Calculated properties

- α-cristobalite SiO2(101) with 4.9 single silanols per nm², reaction O-GaEt2* + NH3 → O-GaEt(NH2)* + C2H6 (co-reactant's ligand exchange; following O-H* + GaEt3 → O-GaEt2* + C2H6; the grafted Ga is bonded to one O and one OH of the surface), 1.63 nm² cell: transition-state theory on HSE06-D3(BJ)//r2SCAN+rVV10 (remark: r2SCAN+rVV10 missed its lab check on barriers) log rate (base 10, s⁻¹ per free site) with the gas at 1 Torr as the initial state, at 200 °C -0.7, log rate (base 10, s⁻¹ per free site) with the gas at 1 Torr as the initial state, at 300 °C -0.3, log rate (base 10, s⁻¹ per free site) with the gas at 1 Torr as the initial state, at 400 °C 0.1, log10 k (s⁻¹) for barrier crossing from the adsorbed state, 100 °C -3.7, log10 k (s⁻¹) for barrier crossing from the adsorbed state, 200 °C -0.4, log10 k (s⁻¹) for barrier crossing from the adsorbed state, 300 °C 1.7
- Si(111), with one H on each top Si atom, etch step (*Si)2SiF2 + HCl(g) → (*Si)SiClF2 + *SiH (HCl breaking the Si-Si back bond; once the site has reacted with 1 HF), 1.15 nm² cell: transition-state theory on ωB97M-V//r2SCAN+rVV10 with a CCSD(T) cluster correction (remark: r2SCAN+rVV10 missed its lab check on barriers) lg(r/s⁻¹) per free surface site at 25 °C, starting from the gas at a pressure of 1 Torr -24.1, lg(r/s⁻¹) per free surface site at 250 °C, starting from the gas at a pressure of 1 Torr -12.6, lg(r/s⁻¹) per free surface site at 600 °C, starting from the gas at a pressure of 1 Torr -6.4, log10 k (k in s⁻¹) at 25 °C, starting from the adsorbed state -17.6, log10 k (k in s⁻¹) at 250 °C, starting from the adsorbed state -5.1